Crystal & System & Theory & Remark & Trap energy E$_T$ − E$_V$ for the +4/+3 transition, with respect to the a-In$_2$O$_3$ valence band [eV] \\
\hline
O vacancy with 2 N in place of 2 O beside it near the interface of amorphous HfO$_2$ on amorphous In$_2$O$_3$ & within non-crystalline In$_2$O$_3$, 1.3 Å from interface no. 1 & HISS & one site in one model; a metastable level in HSE06; the glass itself may hold the carrier; a nearby site is lower; a lower state of another sort isn't counted; the same calculation in HSE06 missed its lab check & 2.35 \\